Computed values

GAM gives SrAu₃Ge (P4/nmm, No. 129) (remark: doubtful: it includes the strain energy of another functional's geometry) a formation energy of -0.27 eV/atom.